Calculated properties

Task: estimate the LDA result for a neutral Ga vacancy (site 2 of 2) in Ga3Al5As8 (Pmm2) (64-atom cell, from the pure elements) (remark: doubtful: it includes the strain energy of another functional's geometry).
Answer: formation energy 3.90 eV

Task: estimate the HISS result for Cu substituting for Pd in PdAu3Ag5Sn3 (P3m1) (1 in 4).
Answer: density of states within about 0.4 eV of the Fermi level 0.284 states/eV per atom

Q: What does PBEsol give for neutral carbon at an interstitial site in Pt2NiAgCu8 (P2/m) (24-atom cell, chemical potentials of the pure elements)?
A: The formation energy is 1.29 eV.

Task: estimate the r2SCAN result for Pd5PtAl2 (I4/mmm).
Answer: density of states within about 0.4 eV of the Fermi level 0.691 states/eV per atom, shear modulus (Hill average) 62.76 GPa, Young's modulus (Hill average) 170.0 GPa, Poisson's ratio (Hill average) 0.354, longitudinal speed of sound in a polycrystal 4.998 km/s and transverse speed of sound in a polycrystal 2.375 km/s

Task: estimate the HSE06 result for the (100) BaAuAgGe2 surface (I-4m2) (9.1-Å-thick slab).
Answer: density of states within about 0.2 eV of the Fermi level 0.360 states/eV per atom

Task: estimate the r²SCAN+SOC result for InAl2NP2 (I-4m2).
Answer: mean electron effective mass 0.13 m_e

Q: What does r²SCAN+SOC give for the (110) surface of TiWN (I41md) (4.5 Å film)?
A: The density of states within about 0.2 eV of the Fermi level is 0.833 states/eV per atom.

Task: estimate the HSE06 result for the (100) AlBP2 surface (Pmn2_1) (5.2-Å-thick slab).
Answer: surface energy 0.88 J/m2

Task: estimate the r²SCAN+rVV10 result for the (11-20) Hf2ZrTiN4 surface (R-3m) (4.7-Å-thick slab).
Answer: work function 3.44 eV

Task: estimate the r2SCAN result for PtCu2Al (I-4m2).
Answer: lattice constant a 3.763 Å and lattice constant c 7.340 Å

Task: estimate the PBEsol result for Nb3MoCo8 (P3m1).
Answer: density of states within about 0.4 eV of the Fermi level 1.506 states/eV per atom, spin polarisation near the Fermi level -4.72 % and largest spin moment on one atom 0.489 μB

Task: estimate the SevenNet-l3i5 (machine-learned potential) result for Rh2CoAl (Fm-3m).
Answer: shear modulus (Hill average) 45.68 GPa, Young's modulus (Hill average) 127.8 GPa, elastic constant C11 223.0 GPa, elastic constant C12 204.0 GPa, elastic constant C44 110.8 GPa and Poisson's ratio (Hill average) 0.399

Task: estimate the r²SCAN+D3(BJ)-ATM result for Sc substituting for Sn in Cu2ZnSnSe4 (I-42m) (1 in 4).
Answer: substitution energy -2.80 eV

Task: estimate the r²SCAN+rVV10 result for a vanadium-on-titanium substitution in Ti2MnSe6 (C2/m) (1 of 6 replaced).
Answer: lattice constant a 13.50 Å, lattice constant b 3.525 Å, lattice constant c 8.616 Å, mean distance from the doped site to its 6 nearest neighbours 2.524 Å and change in volume per atom -1.032 %

Q: What does HSE06+D3(BJ) give for Hf3PtSe8 (P-3m1)?
A: The calculated widest gap near the Fermi level is 0.771 eV and the calculated gap between filled and empty levels is 0.771 eV.

Task: estimate the LDA result for Ni6Co8AlRu (I4/mmm) (remark: doubtful: it includes the strain energy of another functional's geometry).
Answer: energy of mixing from Ni3Co4Al and Ni3Co4Ru in the P4/mmm structure -10.70 meV/atom